Task: estimate the r²SCAN result for orthorhombic SnAu$_3$ (Pmmn, #59).
Answer: cell volume per atom 19.1 Å3/atom

Q: What does r²SCAN+rVV10 give for Sr2ZrCl8 (P-1)?
A: The mass density is 2.95 g cm⁻³ and the cohesive energy is 4.40 eV per atom.